{"formula": "YHf6Pt7Ge7 (yttrium hafnium platinum germanide)", "sg": "R3, no. 146", "xc": "r²SCAN", "formation energy [eV per atom]": -1.06}
{"formula": "Cs2SnF4 (cesium tin fluoride)", "sg": "Aea2, no. 41", "case": "spin polarisation off", "xc": "r²SCAN", "formation energy [eV per atom]": -2.73}